Calculated properties

muriate of potash (KCl), (110) thin film, ~9 Å thick / PBEsol / calculated lowest direct bandgap 4.463 eV
Bi₃SbS₃Te₃ (space group Cm), (010)-oriented surface, 4.2 Å thick film / PBEsol / conduction band minimum below the vacuum level 3.47 eV
Li₄Ge₂Se₅S (space group P1) / PBEsol / CBM effective mass 0.36 m_0
vacancy-ordered double perovskite cesium hexaiodoplatinate(IV), (111)-oriented surface, 19.5 Å thick film / PBEsol / ionization energy 5.36 eV